DFT results

Calculations on an In atom (bonded to 4 O at 2.05 to 2.10 Å) in InGaZnO<sub>4</sub> in a low-density amorphous state at 5.24 g/cm³ (defect-free, quenched sample 5) with r²SCAN with semicore states (remark: such values missed their lab check, which had only other elements; a learned potential made the glass) yield an indium-115 quadrupolar coupling C_Q of 344 MHz. Calculations on an In atom (bonded to 5 O; 3.88 Å from the defect) (the lower in coupling of 2 such) at an O vacancy holding one H (charge +1; as H on metal; the missing O was bonded to 1 In, 1 Ga and 2 Zn; nearest metals In at 1.9 Å, Zn at 2.0 Å, Zn at 2.1 Å, Ga at 2.2 Å and Ga at 3.6 Å) in amorphous mixed oxide of indium, gallium and zinc in the atomic proportions 2:1:1 with HSE06 on r²SCAN geometries (remark: such values missed their lab check, which had only other elements; a learned potential made the glass) yield an indium-115 quadrupolar coupling C_Q of -300 MHz. With DFT (r2SCAN), we obtain for an In atom (with a share of the trapped electrons; neighbours O at 2.17, 2.18, 2.23, 2.27 and 2.60 Å; nearest metal Ga at 2.61 Å; 3.3 Å from the defect) at interstitial H (charge -1; as a hydroxyl; nearest metals Ga at 2.3 Å, In at 2.6 Å, In at 2.7 Å, Ga at 2.7 Å and In at 2.9 Å) in amorphous mixed oxide of indium, gallium and zinc in the atomic proportions 2:2:1 (remark: such values missed their lab check, which had only other elements; a learned potential made the glass; the structure isn't a minimum in HSE06; metals trap two of the electrons, and in HSE06 such forms are almost never as stable as charge +1) an indium-115 quadrupolar coupling C_Q of -175 MHz and an asymmetry parameter of the nuclear quadrupole interaction of 0.59.